Calculated properties

According to ωB97X-D3(BJ), gaseous AuBr (name: gold monobromide) has a Hirshfeld charge on the Au atom of 0.27 e and a Hirshfeld charge on the Br atom of -0.27 e.

At the ωB97X-D3(BJ) level, gaseous AuS⁻ (singlet, anion of: gold monosulfide) shows a Hirshfeld charge on the Au atom of -0.24 e and a Hirshfeld charge on the S atom of -0.76 e.

According to ωB97X-D3(BJ), gaseous AuBr3⁺ (doublet, rearranged, cation of: gold tribromide) has a Hirshfeld charge on the Au atom of 0.33 e, a least positive Hirshfeld charge on one Br atom of 0.17 e, a most positive Hirshfeld charge on one Br atom of 0.28 e, a Hirshfeld spin population on the Au atom of 0.16, a lowest Hirshfeld spin population on one Br atom of 0.00 and a highest Hirshfeld spin population on one Br atom of 0.82.

According to ωB97X-D3(BJ), gaseous AuMe3(PMe3)⁻ (doublet, in loosely held pieces, anion of: trimethyl(trimethylphosphine)gold) (remark: the ion is at best metastable) has a Hirshfeld charge on the Au atom of 0.19 e and a Hirshfeld spin population on the Au atom of 0.45.

At the ωB97X-D3(BJ) level, gaseous AuCl(CO) (name: carbonylchlorogold) shows a Hirshfeld charge on the Au atom of 0.28 e, a Hirshfeld charge on the Cl atom of -0.35 e and a Hirshfeld charge on the carbonyl ligand of 0.07 e.